Calculated properties

When CCC* on Ru(10-15) is calculated with r2SCAN+rVV10//rev-vdW-DF2 (remark: the same calculation in rev-vdW-DF2 missed its lab check), the formation energy (reference species: CH4(g), H2(g)) is 4.27 eV.
We ran DD-PBE0 on self-trapped holes (a peroxide at charge +2) in amorphous InGaZnO4 of low density (4.75 g/cm³) (on atoms within a few Å of an O site at the top of the valence band, originally bonded to Zn at 1.87 Å, In at 2.08 Å, In at 2.10 Å, Fermi level at the conduction band minimum, against the perfect film) (remark: a learned potential made the glass; not checked against measurements, and a related check on crystals missed; one site in one model) and found that its ΔEf (charge +2) is 4.99 eV.
We ran optB88-vdW//rev-vdW-DF2 on cyclo[C(CH2CH3)(O)CCCHCHCH] adsorbed on Mo(321) (remark: the same calculation in rev-vdW-DF2 missed its lab check) and found that its E_form (ref. CH4(g), H2O(g), H2(g)) is 5.18 eV.